Computed values

MnNi2Al3 [P4/mmm] by r2SCAN meta-GGA -> D_calc 5.64 g/cm^3, decomposition energy (negative if stable) 8 meV per atom, cohesive energy 4.44 eV atom⁻¹, total density of states (TDOS) at E_F 0.42 per eV per atom
Ge8Te7Se [R3m] by r²SCAN+D4 -> D_calc 5.87 g/cm^3, decomposition energy (negative if stable) 29 meV per atom